Computed values

r2SCAN+rVV10 predicts that Os(0001) on Si3N4(10−10) (β-silicon nitride structure) has an interfacial separation of 2.01 angstrom. r2SCAN+rVV10 gives the interface between Ir(111) and HfGeO₄(001) (scheelite type) an interfacial separation of 2.02 angstrom. r2SCAN+rVV10 predicts that the interface between Pt(111) and SrF₂(110) (fluorite type) has an interfacial separation of 2.54 angstrom. r2SCAN+rVV10 predicts that Ni(111) on B2O3(01−11) (trigonal boria structure) has an interfacial separation of 1.93 angstrom. r2SCAN+rVV10 predicts that the interface between Ti(0001) and TiSi₂(001) (C49 structure) has an interfacial separation of 1.90 angstrom. r2SCAN+rVV10 gives Ru(0001) on HfO2(−111) (baddeleyite structure) an interfacial separation of 1.89 angstrom. r2SCAN+rVV10 predicts that the interface between Pb(111) and ZnF₂(110) (rutile type) has an interfacial separation of 2.32 angstrom. r2SCAN+rVV10 gives the interface between Pb(001) and LaAlO₃(101̄0) (rhombohedral perovskite type) an interfacial separation of 2.37 angstrom. r2SCAN+rVV10 gives Ta(110) on C(0001) (graphite structure) an interfacial separation of 2.07 angstrom. r2SCAN+rVV10 predicts that the interface between CuZn(110) and ZrSiO₄(101) (zircon type) has an interfacial separation of 2.49 angstrom. r2SCAN+rVV10 gives TiAl(101) on Al-ended AlB2(0001) (aluminium diboride structure) an interfacial separation of 2.23 angstrom. r2SCAN+rVV10 predicts that the interface between RuAl(110) and NiGe(011) (MnP type) has an interfacial separation of 1.85 angstrom.